PBEsol on r2SCAN+rVV10 geometries gives perovskite SrHfO3 with 1 La for Sr and 1 K for Sr in 8 formula units (lowest arrangement found, stress-free, space group Pm, pseudocubic axes a ≤ b ≤ c) (remark: this method missed its lab check) an optical relative permittivity parallel to a of 4.46, a relative permittivity at optical frequencies for E ∥ b of 4.48 and a high-frequency dielectric constant along c of 4.49.
r2SCAN+rVV10 on r2SCAN geometries predicts that the recoil ejection of Cl from the surface of initially clean Si(100)-p(2×2) (asymmetric dimers) with 8.5 Cl/nm² added (outward normal impulse on an outermost chlorine atom bound to 1 surface silicon atom, 1.18 nm² simulation cell at 0 K) (remark: the same calculation in r2SCAN missed its lab check on differences between elements' cohesive energies) has a single-point removal energy of neutral Cl with no geometry optimization of 4.46 eV.
RPBE//rev-vdW-DF2 predicts that SiHCl3 adsorbed on Ru/Si-terminated CsCl-type RuSi(110) precovered with 7.2 Cl per nm² (0.97 nm² cell) (remark: the same calculation in rev-vdW-DF2 missed its lab check on clean surfaces; an adsorbed state may be short-lived; it may split as it lands; it binds differently on the clean surface) has a coverage-induced change in adsorption energy from the clean surface (positive if weaker) of -0.29 eV.
HSE06 on r2SCAN geometries gives an In atom (bonded to 5 O; 2.94 Å from the defect) at an O vacancy (charge 0; the missing O was bonded to 4 In; nearest metals In at 1.8 Å, In at 1.9 Å, In at 2.2 Å, In at 2.9 Å and In at 3.5 Å) in amorphous In2O3 (remark: such values missed their lab check, which had only other elements; a learned potential made the glass; it may ionize in a larger cell) a QCC C_Q for In-115 of -416 MHz.
rev-vdW-DF2 gives SiCl3I* on Si-terminated Mo5Si3(110) a ΔZPVE on adsorption of 0.01 eV, a net charge of the adsorbed species by Bader analysis of -0.06 e, an adsorption-induced work function change at a coverage of one adsorbate per 1.01 nm² of -0.55 eV and a highest harmonic wavenumber of the adsorbate of 573 cm-1.
optB88-vdW//rev-vdW-DF2 gives cyclo[CH2CH2CHCHCH] adsorbed on Al-terminated Ni2Al3(10-11) (remark: the same calculation in rev-vdW-DF2 missed its lab check) an E_f (vs. CH4(g), H2(g)) of 3.48 eV.
rev-vdW-DF2 predicts that HCOO on the Ru(0001) surface at a 2,3-dimethyl-1,3-butadiene precoverage of 1.3 molecules nm⁻² (1.59 nm² cell, dmbd: 2,3-dimethylbutadiene) (remark: this method missed its lab check on clean surfaces; the clean surface's cell may differ in width) has a coverage-induced change in adsorption energy from the clean surface (positive if weaker) of -0.08 eV.
transition-state theory with Eckart tunneling on ωB97M-V//ωB97X-D3(BJ) predicts that the gas-phase ligand-exchange reaction Zr(N(CH3)2)4 + Si2H6 → ZrH(N(CH3)2)3 + CH3N(CH3)SiH2SiH3 (remark: not checked against measurements) has a log10(k_∞/k_coll) at 100 °C of -9.2, a log10(k_∞/k_coll) at 200 °C of -8.7, a log10(k_∞/k_coll) at 300 °C of -8.2 and a log10(k_∞/k_coll) at 400 °C of -7.9.
r²SCAN predicts that a free-standing 2.41 nm diameter [111] nanowire of Al in Fm-3m (199 atoms per repeat, 300 K, current along the wire) (remark: not checked against measurements; the k-mesh may miscount a channel) has a ballistic conductance of 31.3 G₀, a conductance per unit cross-section in the ballistic limit of 0.530 ×10¹⁵ S/m², a (G_bal/A)/(G_bal/A)_bulk of 0.377 and a σ/σ_bulk (same constant τ) of 0.214.
HSE06 on r2SCAN geometries predicts that a Ga atom (bonded to 4 O; 3.90 Å from the defect) at an O vacancy holding two H (charge +2; as one H on metal and a hydroxyl; the missing O was bonded to 1 In, 1 Ga and 2 Zn; nearest metals Ga at 1.9 Å, Zn at 2.0 Å, In at 2.6 Å, Ga at 3.3 Å and Zn at 3.5 Å) in amorphous mixed oxide of indium, gallium and zinc in the atomic proportions 1:1:4 (remark: such values missed their lab check; a learned potential made the glass; the structure isn't a minimum in HSE06) has a ⁷¹Ga NMR quadrupolar coupling parameter C_Q of -15.4 MHz.
ωB97M-V//r2SCAN+rVV10 gives the reaction CH3* + H* → CH4(g) (recombinative desorption) at two top atoms that face each other across a trough (In-CH3 and P-H) on otherwise clean (110)-oriented InP surface (A = 1.47 nm² per surface cell) (remark: r2SCAN+rVV10 missed its lab check on barriers) an activation energy of 1.41 eV and an E_a,rev (from adsorbed products) of 2.09 eV.
transition-state theory on HSE06-D3(BJ)//r2SCAN+rVV10 predicts that the etch step PF3(g) → F (on 1 In) + PF2 (on 1 As) (PF3 breaking its P-F bond) on bare InAs(110) (1.57 nm² cell) (remark: not checked against measurements; the saddle may be that of another motion) has a log10 of the reaction rate per free site in s⁻¹ from the gas phase at 1 Torr and 25 °C of -3.7, a log10 of the reaction rate per free site in s⁻¹ from the gas phase at 1 Torr and 250 °C of -1.5, a log10 of the reaction rate per free site in s⁻¹ from the gas phase at 1 Torr and 600 °C of -0.2, a log10 of the rate constant in s⁻¹ for reaction from the adsorbed state at 25 °C of 0.0, a log10 of the rate constant in s⁻¹ for reaction from the adsorbed state at 250 °C of 5.1 and a log10 of the rate constant in s⁻¹ for reaction from the adsorbed state at 600 °C of 7.9.